Computed values

[r²SCAN molecular dynamics] WSe2, recoiling Se atom, 2H polytype, bonded to 3 W, 150-atom cell at 0 K, at r2SCAN+rVV10's lattice, kicked about 3° off [10-10], 65° from pointing at a bonded neighbour, on a line that passes 1.5 Å from the W atom 3.9 Å ahead, one trajectory after a recoil of 51.4 eV: kinetic energy of the primary knock-on atom at 695.35 fs = 0.20 eV, kinetic energy of the primary knock-on atom at 1040.34 fs = 0.08 eV
[r²SCAN molecular dynamics] Si2N2O, recoiling O atom, sinoite structure, axes c < b < a, bonded to 2 Si, 200-atom cell at 0 K, kicked along [-0.18 0.26 1], 61° from pointing at a bonded neighbour, on a line that passes 1.3 Å from the N atom 2.5 Å ahead, one trajectory after a recoil of 18.8 eV: kinetic energy of the primary knock-on atom at 27.48 fs = 2.62 eV, kinetic energy of the primary knock-on atom at 41.64 fs = 0.64 eV, kinetic energy of the primary knock-on atom at 63.57 fs = 0.70 eV, kinetic energy of the primary knock-on atom at 92.56 fs = 0.47 eV, kinetic energy of the primary knock-on atom at 139.1 fs = 0.57 eV, kinetic energy of the primary knock-on atom at 208.52 fs = 0.14 eV
[r²SCAN molecular dynamics] molybdenum disulfide, PKA on the S sublattice, 2H, PKA with 3 Mo neighbours, 150 atoms, T = 0 K, r2SCAN+rVV10 lattice, ≈3° from one bond vector, heading into that neighbour, 3° from the closest bond vector, θ_c = 47°, passing 0.1 Å from the Mo atom 2.4 Å ahead, one run with E_PKA = 24.8 eV: kinetic energy of the primary knock-on atom at 3.71 fs = 22.53 eV, kinetic energy of the primary knock-on atom at 5.69 fs = 18.06 eV, kinetic energy of the primary knock-on atom at 7.98 fs = 9.05 eV, kinetic energy of the primary knock-on atom at 12.42 fs = 0.65 eV, kinetic energy of the primary knock-on atom at 18.01 fs = 7.20 eV, kinetic energy of the primary knock-on atom at 26.26 fs = 7.73 eV
[r²SCAN molecular dynamics] tungsten disulfide, PKA on the S sublattice, 2H polytype, 3-fold W-coordinated, 150-atom supercell at 0 K, r2SCAN+rVV10 lattice constants, recoil along [-0.18 -0.82 1 0.12], 50° from the nearest bond direction, impact parameter 0.8 Å to the W atom 3.9 Å ahead, single trajectory at a 11.9 eV recoil: kinetic energy of the primary knock-on atom at 442.15 fs = 0.26 eV
[r²SCAN molecular dynamics] boron nitride, PKA on the N sublattice, h-BN structure, bonded to 3 B, 192-atom cell, 0 K, r2SCAN+rVV10 lattice parameters, PKA direction [-0.1 -0.52 0.62 1] in four-index notation, 77° off-bond, 1.2 Å impact parameter on the B atom 3.0 Å ahead, individual trajectory, recoil energy 24.8 eV: kinetic energy of the primary knock-on atom at 2.43 fs = 23.49 eV, kinetic energy of the primary knock-on atom at 3.66 fs = 22.09 eV, kinetic energy of the primary knock-on atom at 5.54 fs = 19.36 eV, kinetic energy of the primary knock-on atom at 8.2 fs = 15.08 eV, kinetic energy of the primary knock-on atom at 11.98 fs = 9.91 eV, kinetic energy of the primary knock-on atom at 17.67 fs = 4.76 eV